Computed values

At the r²SCAN level, Fe3S (space group I-4) shows an iron 3d density of states at the Fermi energy per eV per iron atom of 0.38 and a sulfur 3p density of states at the Fermi energy per eV per sulfur atom of 0.075.
At the r²SCAN level, Nb5Ir (space group Cmmm) shows a niobium 4d density of states at the Fermi energy per eV per niobium atom of 0.47 and an iridium 5d density of states at the Fermi energy per eV per iridium atom of 0.26.
At the r²SCAN level, La2Ni (space group C2/m) shows a lanthanum 5d density of states at the Fermi energy per eV per lanthanum atom of 0.92, a lanthanum 4f density of states at the Fermi energy per eV per lanthanum atom of 0.097 and a nickel 3d density of states at the Fermi energy per eV per nickel atom of 0.31.
According to r2SCAN+rVV10, Pd2PtBi4 (space group C2/m) has a palladium 4d density of states at the Fermi energy per eV per palladium atom of 0.20, a platinum 5d density of states at the Fermi energy per eV per platinum atom of 0.29, a bismuth 6s density of states at the Fermi energy per eV per bismuth atom of 0.044 and a bismuth 6p density of states at the Fermi energy per eV per bismuth atom of 0.47.
According to r²SCAN, CaNiPdAs2 (space group I-4m2) has a calcium 3d density of states at the Fermi energy per eV per calcium atom of 0.23, a nickel 3d density of states at the Fermi energy per eV per nickel atom of 0.72, a palladium 4d density of states at the Fermi energy per eV per palladium atom of 0.28, an arsenic 4s density of states at the Fermi energy per eV per arsenic atom of 0.036 and an arsenic 4p density of states at the Fermi energy per eV per arsenic atom of 0.31.
At the r2SCAN+rVV10 level, TlMnZrTe3 (space group Cmcm) shows a thallium 6s density of states at the Fermi energy per eV per thallium atom of 0.008, a thallium 6p density of states at the Fermi energy per eV per thallium atom of 0.10, a manganese 3d density of states at the Fermi energy per eV per manganese atom of 0.38, a zirconium 4d density of states at the Fermi energy per eV per zirconium atom of 1.25, a tellurium 5s density of states at the Fermi energy per eV per tellurium atom of 0.005 and a tellurium 5p density of states at the Fermi energy per eV per tellurium atom of 0.068.
At the r²SCAN level, Y2PdPt9 (space group P4/mmm) shows an yttrium 4d density of states at the Fermi energy per eV per yttrium atom of 0.27, a palladium 4d density of states at the Fermi energy per eV per palladium atom of 1.09 and a platinum 5d density of states at the Fermi energy per eV per platinum atom of 1.01.
At the r²SCAN level, LaIrIn4Ga (space group P4/mmm) shows a gallium 4p density of states at the Fermi energy per eV per gallium atom of 0.20.